Computed values

At the HSE06 ΔSCF on r2SCAN geometries level, a Zn atom (neighbours O at 1.90, 1.91 and 1.98 Å; nearest metal Zn at 3.03 Å; 3.19 Å from the defect) at interstitial H (charge +1; as a hydroxyl; nearest metals Zn at 2.5 Å, Zn at 2.6 Å, Zn at 2.6 Å, Zn at 2.7 Å and Zn at 2.7 Å) in amorphous gallium zinc oxide with an atomic Ga:Zn ratio of 1:5 (remark: not checked against measurements; a learned potential made the glass; includes a lasting rearrangement of the glass; without the cell's charged background, about 0.2 eV higher per unit of positive charge) shows a Zn 2p BE shift vs. mean Zn BE of the defect-free film of 0.83 eV.
According to rev-vdW-DF2, the band of the symmetric C-H stretch of CH3 bonded to Si (3 modes per cell) at the reacting site before the step O-SiMe3* + ZrCl4 → O-ZrCl3* + SiMe3Cl (earlier: SiMe3(NMe2) binds at O-H and loses NMe2 as HNMe2) on OH-terminated α-cristobalite SiO2(101) with 4.9 single Si-OH groups per nm² (in-plane cell area of 1.6 nm²) (remark: not checked against measurements) has an infrared intensity per cell for polarization perpendicular to the surface of 2.5 km/mol.